Q: What does HSE06 give for InGa5P4As2 (C222)?
A: The calculated maximum gap around the Fermi energy is 1.882 eV and the calculated ε(lowest unoccupied) − ε(highest occupied) is 1.882 eV.

Task: estimate the PBEsol result for Pb4Sn4S4TeSe3 (Cm).
Answer: formation energy per atom -0.46 eV atom⁻¹